Computed values

According to DFT-r2SCAN, Fe$_{2}$NiB (I$\bar{4}$) has a calculated energy gap of 0.00 eV.
At the TPSS level, InB3N4 (Amm2) (+0.75% biaxial strain in the (010) plane) shows a V/N of 10.0 Å^3/atom.